We ran DFT (LDA) on a Hg(Al) center in SrTiPt₂Al (space group I-4m2) (on 1 of 5 sublattice sites) (remark: doubtful: it includes the strain energy of another functional's geometry) and found that its substitution energy E_sub is 1.2 eV. We ran MACE-MPA-0 (machine-learned potential) on an Ag(Ir) center (6-fold site) in Mn₄Ir₇Ge₆ (space group Im-3m) (on 1 of 14 sublattice sites) (remark: not the ground state) and found that its substitution energy E_sub is 2.1 eV. When a Pt(Pd) center (site 1 of 3) in Sr₂Pd₄CuSn₃ (space group P-4m2) (on 1 of 16 sublattice sites) is calculated with DFT-r2SCAN, the substitution energy E_sub is -0.2 eV. We ran r2SCAN+rVV10 on an Au(Pt) center (site 1 of 2) in D0c Pt₃Al (on 1 of 24 sublattice sites) and found that its substitution energy E_sub is 0.6 eV. We ran MACE-MPA-0 (machine-learned potential) on a Ga(Nb) center (site 3 of 3) in BaNb₇O₉ (space group P4/mmm) (on 1 of 14 sublattice sites) and found that its substitution energy E_sub is 2.2 eV. When a S(Br) center in Zr₂BrCl₅ (space group Amm2) (on 1 of 4 sublattice sites) is calculated with r2SCAN+D3(BJ) (remark: doubtful), the substitution energy E_sub is 0.0 eV. We ran DFT-PBEsol on a C(B) center in iridium monoboride (space group P-6m2) (on 1 of 18 sublattice sites) and found that its substitution energy E_sub is 2.6 eV. When an Al(Sn) center (site 3 of 5) in Sn₇GeO₈ (space group P4mm) (on 1 of 14 sublattice sites) is calculated with PET-OMAD-S (machine-learned potential) (remark: doubtful: it includes the strain energy of another functional's geometry), the substitution energy E_sub is -1.3 eV. When O substituting for N (site 1 of 8) in ScInAl2N4 (space group P3m1) (1 in 32) is calculated with mBEEF (remark: doubtful: it includes the strain energy of another functional's geometry), the substitution energy E_sub is -2.1 eV. When a Si(As) center (site 4 of 4) in In₇GaAs₈ (space group P2) (on 1 of 16 sublattice sites) is calculated with PET-OMAD-S (machine-learned potential), the substitution energy E_sub is 1.2 eV. When Nb substituting for V in VTe2H (space group R3m) (1 in 13) is calculated with DFT-r2SCAN (remark: doubtful: it includes the strain energy of another functional's geometry), the substitution energy E_sub is -0.8 eV. We ran DFT-PBEsol on an In(Pd) center in La₄PdZn (space group P4/mcc) (on 1 of 4 sublattice sites) and found that its substitution energy E_sub is 0.8 eV. When a Se(C) center in disilver carbonate (space group P2₁/m) (on 1 of 6 sublattice sites) is calculated with DFT-r2SCAN (remark: doubtful), the substitution energy E_sub is 2.2 eV. When a Co(Pd) center in Y₂Pd₆B (space group Fm-3m) (on 1 of 24 sublattice sites) is calculated with r2SCAN+rVV10 (remark: doubtful: it includes the strain energy of another functional's geometry), the substitution energy E_sub is 1.2 eV. When a Lu(Bi) center (site 2 of 2) in beta-bismuth orthotantalate (on 1 of 4 sublattice sites) is calculated with DFT-HSE06, the substitution energy E_sub is -6.3 eV. When a Cd(Bi) center (site 2 of 2) in GeBi₄Te₇ (space group P-3m1) (on 1 of 12 sublattice sites) is calculated with PET-MAD-S 1.6 (machine-learned potential) (remark: doubtful: it includes the strain energy of another functional's geometry), the substitution energy E_sub is -0.1 eV. We ran rev-vdW-DF2 on a Cd(Ga) center (site 2 of 5) in Y₂PdGa₇ (space group P-4m2) (on 1 of 28 sublattice sites) (remark: doubtful: it includes the strain energy of another functional's geometry) and found that its substitution energy E_sub is 0.0 eV. We ran DFT-HSE06 on an Ag(Cu) center in chalcopyrite copper aluminium ditelluride (on 1 of 8 sublattice sites) (remark: doubtful: it includes the strain energy of another functional's geometry) and found that its substitution energy E_sub is 0.2 eV. When a B(C) center in Hf₄AuZnC₂ (space group P-6m2) (on 1 of 8 sublattice sites) is calculated with DFT-HSE06, the substitution energy E_sub is 1.2 eV. When a P(Se) center in In₃Se₄ (space group P-43m) (on 1 of 16 sublattice sites) is calculated with DFT-HSE06, the substitution energy E_sub is 0.1 eV. We ran SevenNet-0 (machine-learned potential) on a Cr(Nb) center in L12 NbRu₃ (on 1 of 8 sublattice sites) and found that its substitution energy E_sub is 0.8 eV. When a Sb(Ge) center in tantalum digermanide (space group P3₂12) (on 1 of 18 sublattice sites) is calculated with DFT-r2SCAN, the substitution energy E_sub is 1.0 eV. When Si substituting for Ge in La4Ge2As (space group I-42d) (1 in 8) is calculated with r2SCAN+SOC (remark: doubtful: it includes the strain energy of another functional's geometry), the substitution energy E_sub is 0.5 eV. When a Zr(Y) center in alpha-yttrium (on 1 of 36 sublattice sites) is calculated with DFT-HSE06, the substitution energy E_sub is 0.4 eV. We ran r2SCAN+rVV10 on Au substituting for B in cubic BAs (space group F-43m) (1 in 27) and found that its substitution energy E_sub is 3.6 eV. We ran mBEEF on a Ge(As) center (next to 4 In) in In₃Ga₂As₂Sb₃ (space group R3m) (on 1 of 8 sublattice sites) (remark: doubtful: it includes the strain energy of another functional's geometry) and found that its substitution energy E_sub is 1.2 eV. We ran DFT-r2SCAN on a W(V) center in Ti₃VC₂P₂ (space group P3m1) (on 1 of 4 sublattice sites) and found that its substitution energy E_sub is 0.6 eV. When P substituting for Te in Rb4HfTe4 (space group I-42m) (1 in 16) is calculated with DFT-r2SCAN, the substitution energy E_sub is 2.3 eV. When Zn substituting for As in Cu3AsS4 (space group Pmn21) (1 in 4) is calculated with DFT-r2SCAN, the substitution energy E_sub is -0.9 eV. We ran MACE-MPA-0 (machine-learned potential) on a Sn(Al) center (next to 6 Al, 1 Pt and 7 Rh) in Rh₅PtAl₆ (space group C2/m) (on 1 of 18 sublattice sites) (remark: doubtful: it relaxed to a cell whose proportions differ from the given one's by over 8%) and found that its substitution energy E_sub is 2.0 eV. We ran DFT-r2SCAN on a Li(Ge) center in β-trigermanium tetranitride (on 1 of 18 sublattice sites) (remark: doubtful) and found that its substitution energy E_sub is 4.5 eV. We ran DFT-PBEsol on a Sb(Ge) center in GeSi₆C (space group Amm2) (on 1 of 4 sublattice sites) and found that its substitution energy E_sub is 0.8 eV.